Q: What does ωB97M-V/SMD//B3LYP-D4 give for the intermediate in the aqueous cleavage of the Cd-S bond of Cd(OH)(H2O)2-SH (a cluster model of CdS) by HF (3 further explicit waters, etchant at 1 mol/L, a path on which the metal first binds the new group; at this point: with the bond whole and a new group other than water on the metal)?
A: The Cd-S Wiberg bond order (bond to the leaving group) is 0.46, the net atomic charge of the cadmium centre from intrinsic atomic orbitals is 1.47 e, the IAO charge on the leaving S is -0.79 e and the Wiberg bond index (WBI) for the new Cd-F bond is 0.11.